{"compound": "Y-Ga compound Y5Ga3", "space_group": "P4/ncc", "method": "r²SCAN", "energy of formation [eV/atom]": -0.60}
{"compound": "SrAg6As2 (strontium silver arsenide)", "space_group": "P4/mmm", "method": "r²SCAN", "energy of formation [eV/atom]": -0.28}
{"compound": "C32H28N2O6S2", "space_group": "P-1", "method": "r2SCAN+rVV10", "energy of formation [eV/atom]": -0.17}
{"compound": "Li2MnNpCl8 (lithium manganese neptunium chloride)", "space_group": "P2/m", "method": "r2SCAN+U", "energy of formation [eV/atom]": -1.94}
{"compound": "Fr3NaBr4", "space_group": "Cmmm", "method": "r2SCAN+rVV10", "energy of formation [eV/atom]": -1.83}
{"compound": "ordered LaMg0.25Zn0.75", "space_group": "Pmmm", "method": "r²SCAN", "energy of formation [eV/atom]": -0.26}
{"compound": "SrPd3S4 (strontium palladium sulfide)", "space_group": "Pm-3n", "method": "r²SCAN", "energy of formation [eV/atom]": -0.92}
{"compound": "Pd-Cu-Al compound Pd5CuAl4", "space_group": "P4/mmm", "method": "r²SCAN", "energy of formation [eV/atom]": -0.78}